gas-phase reaction MoCp(allyl)(CO)2 → MoCp(CO)2 + allyl
functional: a collision-limit estimate on PBE0-D3(BJ)
remark: not checked against measurements; a ground state's spin is unsure
log10 k∞ (s⁻¹), upper bound, 200 °C: -15.8
log10 k∞ (s⁻¹), upper bound, 300 °C: -9.5
log10 k∞ (s⁻¹), upper bound, 400 °C: -5.1

gas-phase reaction W(nPr)F5 → WF5 + nPr
functional: a collision-limit estimate on ωB97M-V//PBE0-D3(BJ)
remark: not checked against measurements
log10 k∞ (s⁻¹), upper bound, 200 °C: 0.4
log10 k∞ (s⁻¹), upper bound, 300 °C: 3.9
log10 k∞ (s⁻¹), upper bound, 400 °C: 6.4

the gas-phase reaction CoCl2(tmeda) → CoCl(tmeda) + Cl, tmeda: tetramethylethylenediamine
functional: a collision-limit estimate on ωB97M(2)//PBE0-D3(BJ)
remark: not checked against measurements
log10 k∞ (s⁻¹), upper bound, 200 °C: -26.0
log10 k∞ (s⁻¹), upper bound, 300 °C: -18.5
log10 k∞ (s⁻¹), upper bound, 400 °C: -13.3

gas-phase reaction TiCl3(StBu) → TiCl3 + StBu
functional: a collision-limit estimate on PBE0-D3(BJ)
remark: not checked against measurements
log10 k∞ (s⁻¹), upper bound, 200 °C: -9.6
log10 k∞ (s⁻¹), upper bound, 300 °C: -4.6
log10 k∞ (s⁻¹), upper bound, 400 °C: -1.0

the gas-phase reaction SnCl3(OEt) → SnCl2(OEt) + Cl
functional: a collision-limit estimate on CCSD(T)//PBE0-D3(BJ)
remark: not checked against measurements
log10 k∞ (s⁻¹), upper bound, 200 °C: -21.5
log10 k∞ (s⁻¹), upper bound, 300 °C: -14.8
log10 k∞ (s⁻¹), upper bound, 400 °C: -10.0

gas-phase reaction GaMe(OH)2 → Ga(OH)2 + Me
functional: a collision-limit estimate on r²SCAN-D4//PBE0-D3(BJ)
remark: not checked against measurements
log10 k∞ (s⁻¹), upper bound, 200 °C: -14.3
log10 k∞ (s⁻¹), upper bound, 300 °C: -8.7
log10 k∞ (s⁻¹), upper bound, 400 °C: -4.8

gas-phase reaction AlEt3(AsH3) → AlEt3 + AsH3
functional: a collision-limit estimate on CCSD(T)//PBE0-D3(BJ)
remark: not checked against measurements; at the collision or kT/h limit
log10 k∞ (s⁻¹), upper bound, 200 °C: 13.0

gas-phase reaction Mn(MeCp)2 → Mn(MeCp) + MeCp
functional: a collision-limit estimate on CCSD(T)//PBE0-D3(BJ)
remark: not checked against measurements; a ground state's spin is unsure
log10 k∞ (s⁻¹), upper bound, 200 °C: -11.0
log10 k∞ (s⁻¹), upper bound, 300 °C: -5.3
log10 k∞ (s⁻¹), upper bound, 400 °C: -1.2

the gas-phase reaction BCl3(NHMe2) → BCl3 + HNMe2
functional: a collision-limit estimate on r²SCAN-D4//PBE0-D3(BJ)
remark: not checked against measurements
log10 k∞ (s⁻¹), upper bound, 200 °C: 4.9
log10 k∞ (s⁻¹), upper bound, 300 °C: 7.3
log10 k∞ (s⁻¹), upper bound, 400 °C: 9.0

gas-phase reaction AlBr3(NHMe2) → AlBr3 + HNMe2
functional: a collision-limit estimate on r²SCAN-D4//PBE0-D3(BJ)
remark: not checked against measurements
log10 k∞ (s⁻¹), upper bound, 200 °C: -0.4
log10 k∞ (s⁻¹), upper bound, 300 °C: 2.9
log10 k∞ (s⁻¹), upper bound, 400 °C: 5.3

gas-phase reaction Ir(hfac)(cod) → Ir(hfac) + cod, cod: 1,5-cyclooctadiene, hfac: hexafluoroacetylacetonato
functional: a collision-limit estimate on PBE0-D3(BJ)
remark: not checked against measurements
log10 k∞ (s⁻¹), upper bound, 200 °C: -33.6
log10 k∞ (s⁻¹), upper bound, 300 °C: -24.1
log10 k∞ (s⁻¹), upper bound, 400 °C: -17.4

gas-phase reaction Hf(NMe2)3(NEtMe) → Hf(NMe2)2(NEtMe) + NMe2
functional: a collision-limit estimate on PBE0-D3(BJ)
remark: not checked against measurements
log10 k∞ (s⁻¹), upper bound, 200 °C: -21.4
log10 k∞ (s⁻¹), upper bound, 300 °C: -14.1
log10 k∞ (s⁻¹), upper bound, 400 °C: -9.0

gas-phase reaction Ag(acnac) → Ag + acnac, acnac: 4-methylamino-3-penten-2-onato
functional: a collision-limit estimate on ωB97M-V//PBE0-D3(BJ)
remark: not checked against measurements
log10 k∞ (s⁻¹), upper bound, 200 °C: -7.9
log10 k∞ (s⁻¹), upper bound, 300 °C: -3.5
log10 k∞ (s⁻¹), upper bound, 400 °C: -0.5

gas-phase reaction [Cu(iPr-amd)]2 → 2 Cu(iPr-amd), iPr-amd: N,N'-diisopropylacetamidinato
functional: a collision-limit estimate on PBE0-D3(BJ)
remark: not checked against measurements; the functionals disagree widely
log10 k∞ (s⁻¹), upper bound, 200 °C: -22.9
log10 k∞ (s⁻¹), upper bound, 300 °C: -15.1
log10 k∞ (s⁻¹), upper bound, 400 °C: -9.6

gas-phase reaction SiH3Cl → SiH3 + Cl
functional: a collision-limit estimate on r²SCAN-D4//PBE0-D3(BJ)
remark: not checked against measurements
log10 k∞ (s⁻¹), upper bound, 200 °C: -32.0
log10 k∞ (s⁻¹), upper bound, 300 °C: -23.5
log10 k∞ (s⁻¹), upper bound, 400 °C: -17.5

gas-phase reaction Si(NMe2)3 → Si(NMe2)2 + NMe2
functional: a collision-limit estimate on ωB97M(2)//PBE0-D3(BJ)
remark: not checked against measurements
log10 k∞ (s⁻¹), upper bound, 200 °C: -2.4
log10 k∞ (s⁻¹), upper bound, 300 °C: 1.3
log10 k∞ (s⁻¹), upper bound, 400 °C: 3.9